Computed values

1. cubic TaMoNiAl (F-43m), +1.5% uniaxial strain along [001]: SOGGA density of states N(E) averaged over approximately E_F ± 0.2 eV 0.514 states/eV per atom, mean Fermi velocity ⟨v_F⟩ 2.348 10⁵ m/s, energy difference ΔE with respect to the unstrained lattice 1.740 meV per atom, uniaxial stress (+ tensile, − compressive) 2.568 GPa